DFT results

We ran r²SCAN on Y2Pt8B [Amm2] and found that its small-sphere absorption in water over the 400–700 nm range is 15 μm²/μm³ and its small-sphere absorption in water over the 700–1350 nm range is 3.7 μm²/μm³.
When YRh2Zn [Fm-3m] is calculated with r²SCAN, the small-sphere absorption in water over the 400–700 nm range is 18 μm²/μm³ and the small-sphere absorption in water over the 700–1350 nm range is 5.0 μm²/μm³.
When Ba2Rh3IrSn4 [P-4m2] is calculated with r²SCAN, the small-sphere absorption in water over the 400–700 nm range is 26 μm²/μm³ and the small-sphere absorption in water over the 700–1350 nm range is 6.4 μm²/μm³.
We ran r²SCAN+rVV10 on CoPd2Te6 [P-31m] and found that its small-sphere absorption in water over the 400–700 nm range is 16 μm²/μm³ and its small-sphere absorption in water over the 700–1350 nm range is 4.1 μm²/μm³.
We ran r²SCAN on Zr2IrAl3 [P6_3/mmc] and found that its small-sphere absorption in water over the 400–700 nm range is 14 μm²/μm³ and its small-sphere absorption in water over the 700–1350 nm range is 4.7 μm²/μm³.
We ran r²SCAN on CaCoSi2 [Cmcm] and found that its small-sphere absorption in water over the 400–700 nm range is 18 μm²/μm³ and its small-sphere absorption in water over the 700–1350 nm range is 6.7 μm²/μm³.
When Mg4CuIn [C2/c] is calculated with r²SCAN, the small-sphere absorption in water over the 400–700 nm range is 8.4 μm²/μm³ and the small-sphere absorption in water over the 700–1350 nm range is 2.2 μm²/μm³.
We ran r²SCAN on Ba3Mg4Ge4 [Immm] and found that its small-sphere absorption in water over the 400–700 nm range is 9.0 μm²/μm³ and its small-sphere absorption in water over the 700–1350 nm range is 2.1 μm²/μm³.
When Ca2Pd9Bi [P4/mmm] is calculated with r²SCAN, the small-sphere absorption in water over the 400–700 nm range is 17 μm²/μm³ and the small-sphere absorption in water over the 700–1350 nm range is 4.9 μm²/μm³.
When Ta2VGa2 [P4/mbm] is calculated with r²SCAN, the small-sphere absorption in water over the 400–700 nm range is 13 μm²/μm³ and the small-sphere absorption in water over the 700–1350 nm range is 5.1 μm²/μm³.
We ran r²SCAN on Ta3WMo4 [P4/mmm] and found that its small-sphere absorption in water over the 400–700 nm range is 12 μm²/μm³ and its small-sphere absorption in water over the 700–1350 nm range is 4.2 μm²/μm³.
We ran r²SCAN on La2Pd3Zn6 [P-62m] and found that its small-sphere absorption in water over the 400–700 nm range is 20 μm²/μm³ and its small-sphere absorption in water over the 700–1350 nm range is 4.0 μm²/μm³.
When La5BiTe4 [I4/mmm] is calculated with r²SCAN+rVV10, the small-sphere absorption in water over the 400–700 nm range is 15 μm²/μm³ and the small-sphere absorption in water over the 700–1350 nm range is 21 μm²/μm³.
When SrMgRuGa2 [P4/mmm] is calculated with r²SCAN, the small-sphere absorption in water over the 400–700 nm range is 10 μm²/μm³ and the small-sphere absorption in water over the 700–1350 nm range is 3.0 μm²/μm³.
When Mn2NbAl [Fm-3m] is calculated with r²SCAN, the small-sphere absorption in water over the 400–700 nm range is 14 μm²/μm³ and the small-sphere absorption in water over the 700–1350 nm range is 4.9 μm²/μm³.
We ran r²SCAN on Sc2AuAl [P4/mmm] and found that its small-sphere absorption in water over the 400–700 nm range is 20 μm²/μm³ and its small-sphere absorption in water over the 700–1350 nm range is 5.7 μm²/μm³.
We ran r²SCAN on Ba2Pt6SiAs [R-3m] and found that its small-sphere absorption in water over the 400–700 nm range is 16 μm²/μm³ and its small-sphere absorption in water over the 700–1350 nm range is 6.6 μm²/μm³.
We ran r²SCAN on La3Ir4Sn4 [I-43m] and found that its small-sphere absorption in water over the 400–700 nm range is 12 μm²/μm³ and its small-sphere absorption in water over the 700–1350 nm range is 3.0 μm²/μm³.
We ran r²SCAN on Mg3ZnGa3 [C2/m] and found that its small-sphere absorption in water over the 400–700 nm range is 7.7 μm²/μm³ and its small-sphere absorption in water over the 700–1350 nm range is 4.2 μm²/μm³.
When Sr2PdAu4Ga3 [P-4m2] is calculated with r²SCAN, the small-sphere absorption in water over the 400–700 nm range is 25 μm²/μm³ and the small-sphere absorption in water over the 700–1350 nm range is 4.9 μm²/μm³.
When Ba6Pd2Ag [P-31m] is calculated with r²SCAN, the small-sphere absorption in water over the 400–700 nm range is 39 μm²/μm³ and the small-sphere absorption in water over the 700–1350 nm range is 8.2 μm²/μm³.
We ran r²SCAN on NbCuGeSi [P4/nmm] and found that its small-sphere absorption in water over the 400–700 nm range is 8.6 μm²/μm³ and its small-sphere absorption in water over the 700–1350 nm range is 2.6 μm²/μm³.
When Co2Ni [Immm] is calculated with r²SCAN, the small-sphere absorption in water over the 400–700 nm range is 13 μm²/μm³ and the small-sphere absorption in water over the 700–1350 nm range is 3.4 μm²/μm³.
When Zr3Cu2Zn [P4/mmm] is calculated with r²SCAN, the small-sphere absorption in water over the 400–700 nm range is 18 μm²/μm³ and the small-sphere absorption in water over the 700–1350 nm range is 5.6 μm²/μm³.